Simulation summary

## Zr6FeSb2 [P31m]
PBEsol results
DOS within ~0.4 eV of EF: 0.952 states/eV per atom

## CaZnSn [F-43m], neutral vacant Zn site (Va_Zn), relative to the pure elements, supercell of 24 atoms
LDA results
remark: doubtful: it includes the strain energy of another functional's geometry
defect formation enthalpy ΔHf: 0.66 eV

## KGeF2I [P21/m]
PBEsol results
mass density: 3.360 g/cm³
⟨dNN⟩: 2.233 Å
lattice parameter a: 6.080 Å
cell length b: 6.220 Å
cell parameter along the c axis: 7.417 Å
cell angle beta (conventional cell): 102.9 °

## HfVS4 [P-3m1]
MVS results
DOS within ~0.4 eV of EF: 0.381 states/eV per atom
near-EF spin polarization: 88.92 %
maximum local spin moment: 1.226 μ_B

## MgFe2 [P63/mmc]
r²SCAN results
total magnetic moment per atom: 1.65 μ_B/atom

## RhPd2Cu5(100) surface [I4/mmm], slab thickness = 3.8 Å
PBEsol results
electron work function: 5.02 eV

## BaSrCa2Pt [P2/m], Zr at the Ca position (Zr_Ca), 1-in-12 replacement
PBEsol results
DOS within ~0.4 eV of EF: 0.894 states/eV per atom

## In2GaPAs2 [Pm], Ge at the As position (Ge_As) (site 4 of 4), 1-in-8 replacement
optB88-vdW results
remark: doubtful: it includes the strain energy of another functional's geometry
energy of substitution: 1.02 eV

## TiCrCl6, ultrathin sheet
PBEsol+SOC results
maximum local spin moment: 2.992 μ_B
max. abs. orbital moment on a single atom: 0.021 μ_B

## LaTiSb2(100) surface [P4/nmm], slab thickness = 12.7 Å
HSE06 results
DOS within ~0.2 eV of EF: 0.682 states/eV per atom

## VPdNi6 [P4/mmm], neutral vacant Pd site (Va_Pd), relative to the pure elements, supercell of 32 atoms
optPBE-vdW results
remark: doubtful: it includes the strain energy of another functional's geometry
defect formation enthalpy ΔHf: 0.86 eV

## HfZr2(10-10) surface [P6/mmm], slab thickness = 12.9 Å
HISS results
remark: doubtful: it includes the strain energy of another functional's geometry
surface energy: 2.28 J/m2

## Ge4Si [C2/m], neutral Si-on-Ge antisite defect (Si_Ge) (site 3 of 4), 30-atom simulation cell, Si-rich chemical potentials
PET-MAD-S 1.6 (machine-learned potential) results
defect formation enthalpy ΔHf: 0.00 eV

## KNaLaNbO5(100) surface [P4/nmm], slab thickness = 8.6 Å
PBEsol results
surface energy: 0.81 J/m2

## Nb4C2SiGe(11-20) surface [P-6m2], slab thickness = 4.8 Å
r2SCAN+D3(BJ) results
DOS within ~0.2 eV of EF: 0.351 states/eV per atom

## Ta2CuAl5 [P4/mmm], neutral Cu-on-Ta antisite defect (Cu_Ta) (next to 8 Al and 4 Cu), relative to the pure elements, supercell of 32 atoms
MS1 results
remark: doubtful: it includes the strain energy of another functional's geometry
defect formation enthalpy ΔHf: 0.22 eV